Relaxed structures from a DFT study of the gas-phase protolysis MoO(CH3O)2Cl2 + CH3OH → MoO(CH3O)3Cl + HCl

They can include metastable forms and fragments. Learned potentials proposed many of the starting structures.

A free molecule (2 C, 2 Cl, 6 H, 1 Mo and 3 O atoms, singlet), relaxed in ωB97X-D3(BJ):
14
pbc="F F F"
Mo 0.805 -0.694 0.002
C -1.151 -0.623 2.282
H -1.261 -1.19 3.218
H -2.049 -0.757 1.656
H -1.012 0.448 2.508
O -0.023 -1.106 1.591
C 0.455 1.223 -2.283
H 0.455 2.133 -1.659
H -0.583 0.928 -2.512
H 1.003 1.413 -3.218
O 1.097 0.179 -1.589
Cl 1.334 1.329 1.006
Cl -1.118 -1.515 -1.006
O 2.048 -1.769 0.005

A free molecule (3 C, 1 Cl, 9 H, 1 Mo and 4 O atoms, singlet), relaxed in ωB97X-D3(BJ):
18
pbc="F F F"
Mo 0.03 -0.061 1.09
C -0.632 -2.081 -0.971
H 0.449 -2.28 -1.063
H -1.086 -2.877 -0.358
H -1.093 -2.091 -1.971
O -0.866 -0.817 -0.381
C -1.971 2.134 0.644
H -1.239 2.959 0.673
H -2.186 1.867 -0.405
H -2.902 2.448 1.139
O -1.45 1.018 1.325
C 2.377 -0.201 -0.758
H 2.831 0.769 -0.498
H 3.171 -0.931 -0.981
H 1.739 -0.07 -1.65
O 1.621 -0.672 0.333
Cl 1.24 1.929 1.418
O -0.033 -1.042 2.415

The reactants' complex (3 C, 2 Cl, 10 H, 1 Mo and 4 O atoms, singlet), relaxed in ωB97X-D3(BJ):
20
pbc="F F F"
Mo 1.426 -0.89 0.046
C -0.563 -1.326 2.306
H -0.571 -2.048 3.137
H -1.396 -1.547 1.618
H -0.675 -0.304 2.703
O 0.655 -1.445 1.62
C 0.91 0.802 -2.428
H 0.785 1.806 -1.99
H -0.082 0.353 -2.608
H 1.456 0.883 -3.38
O 1.643 -0.016 -1.557
Cl 2.42 0.924 1.169
Cl -0.372 -1.99 -1.009
O 2.668 -1.96 -0.049
C -1.726 1.049 -0.072
H -2.061 0.137 -0.583
H -2.341 1.208 0.829
H -1.839 1.909 -0.753
O -0.358 0.846 0.273
H 0.021 1.609 0.728
